Calculated properties

Task: estimate the rev-vdW-DF2 result for Ta in place of one Ti atom in the top plane of the Ti(0001) surface (remark: this method missed its lab check on pure metals; magnetic, but relaxed without spin; reference state: magnetic, but relaxed without spin).
Answer: segregation energy E_seg with respect to the same type of site at a depth of 4.5 Å (negative if this site is favoured) 0.15 eV

Task: estimate the rev-vdW-DF2 result for the reaction SiF* + H* → HF* + Si* on Ir(211) (remark: this method missed its lab check).
Answer: ETS − EIS, with the reactants adsorbed separately as the initial state 2.15 eV

Q: What does binary-encounter-Bethe (BEB) theory on Hartree-Fock orbitals with an ωB97M-V threshold give for gaseous Co(CO)2(NO)(CNMe) (name: dicarbonyl(methyl isocyanide)(nitrosyl)cobalt) (remark: not checked against measurements; its ionization threshold is unsure; Hartree-Fock's electronic state may differ from DFT's; spin-contaminated)?
A: The total electron ionization cross section at 8 eV is 0.0605 Å², the total electron ionization cross section at 10 eV is 0.326 Å², the total electron ionization cross section at 12 eV is 0.681 Å², the total electron ionization cross section at 15 eV is 1.38 Å², the total electron ionization cross section at 20 eV is 3.44 Å² and the total electron ionization cross section at 30 eV is 8.16 Å².

Q: What does PBE0-D3(BJ) give for gaseous [GaCl2I]2?
A: The total dipole moment is 1.47 D, the HOMO energy, E_HOMO is -8.22 eV, the calculated E_gap (HOMO-LUMO) is 5.87 eV, the zero-point vibrational energy is 19.9 kJ mol⁻¹, the molar entropy under standard conditions of pressure, 298 K is 521 J/(mol K) and the harmonic ν̃ of the most intense IR band is 278 1/cm.